According to HSEsol, the F(O)-N(O) associate in m-ZrO2 (most stable configuration of each charge state) (remark: not checked against measurements) has a relaxation volume in charge state 0 of 2.6 Å³, a biaxial strain coefficient of the formation energy, (001) plane, tensile strain positive, charge state q = 0 of -33 meV/% and a strain derivative of the defect formation energy under uniaxial tension along [100], charge state 0 of -27 meV/%.